First-principles data

## CHf (Immm, orthorhombic)
SCAN results
density of electronic states g(E) within roughly 0.4 eV on either side of the Fermi level: 0.129 states/eV per atom

## Si4TaTi (P21/m, monoclinic)
WC results
density of electronic states g(E) within roughly 0.4 eV on either side of the Fermi level: 0.412 states/eV per atom